Simulation summary

Within DFT (r2SCAN), La$_{3}$Re$_{2}$O$_{9}$ (space group P$\bar{1}$, no. 2) is found to have a number of 5d electrons per lanthanum atom in filled states of 1.1, a band center ε_5d − E$_{VBM}$ of occupied La states of -4.75 eV, a number of 4f electrons per lanthanum atom in filled states of 0.2, a band center ε_4f − E$_{VBM}$ of occupied La states of -3.61 eV, a number of 5d electrons per rhenium atom in filled states of 4.5 and a band center ε_5d − E$_{VBM}$ of occupied Re states of -5.16 eV.
Within r2SCAN+rVV10, monoclinic La6IrCl11 (space group C2/m) is found to have a number of 3p electrons per chlorine atom in filled states of 5.4 and a band center ε_3p − E$_{VBM}$ of occupied Cl states of -5.48 eV.